formula & space group & theory & mean atomic volume [Å^3/atom] \\
\hline
ScVMnCo & P4mm & MACE-MPA-0 (machine-learned potential) & 14 \\